a mean-field microkinetic model on RPBE//rev-vdW-DF2 (worse than guessing on published processes) gives thermal ALD of Ru on Ru(0001) using Ru(tmm)(CO)3 and N2O (doses: 10 Pa for 2 s then 100 Pa for 10 s, with 5 s purges, tmm: trimethylenemethane) (remark: this model missed its lab check; the model has no sink for the precursor's carbon, so any that stays limits growth; no growth of Ru, with solid C favoured; that may be false, as this functional puts deposition too far uphill) a net areal density of Ru atoms added per cycle at 100 °C of 0.00 atoms/nm² and a net areal density of Ru atoms added per cycle at 300 °C of 0.099 atoms/nm².